DFT results

- m-ZrO2, titanium incorporated on the zirconium sublattice paired with carbon incorporated on the oxygen sublattice (Ti_Zr–C_O), charge -1, spin 1/2, on the O site with 4 Zr at a mean 2.21 Å, about C1 symmetry, nucleus: Zr with 6 O at 2.04 to 2.30 Å and 1 C at 2.35 Å, 2.35 Å from the atom with the most spin: HSE06 hybrid DFT (remark: hardly checked against measurements for such a metal; this charge is never the stable one; the isotropic part lacks core polarization) axial ⁹¹Zr hyperfine coupling b (A∥ = a + 2b) -15.1 MHz
- HfZrO4 (Pc), zirconium vacancy paired with tungsten incorporated on the hafnium sublattice (V_Zr–W_Hf), polar orthorhombic phase, Hf and Zr in alternate (001) planes, charge -1, spin 1/2, about C1 symmetry, nucleus: Zr with 7 O at 2.04 to 2.31 Å, 3.22 Å from the atom with the most spin: PBEsol on HSE06 geometries (remark: this charge is never the stable one; the isotropic part lacks core polarization) axial ⁹¹Zr hyperfine coupling b (A∥ = a + 2b) -0.17 MHz